Simulation summary

Li2MgMnF6 [No. 146], substitutional lead impurity at the lithium site (Pb(Li)) (site 1 of 2), substituted fraction x = 1/8 by PBEsol => energy of substitution 5.4 eV
cubic double perovskite Sr2AlNbO6, substitutional tin impurity at the niobium site (Sn(Nb)), substituted fraction x = 1/4 by r2SCAN (remark: doubtful) => energy of substitution 6.4 eV
Ba2CuO3 [No. 71], substitutional rhenium impurity at the copper site (Re(Cu)), substituted fraction x = 1/5 by HSE06 (remark: doubtful: it includes the strain energy of another functional's geometry) => energy of substitution -2.1 eV
Bi3S4 [No. 166], substitutional selenium impurity at the sulfur site (Se(S)) (3-fold site), substituted fraction x = 1/16 by HSE06+D3(BJ) => energy of substitution 0.1 eV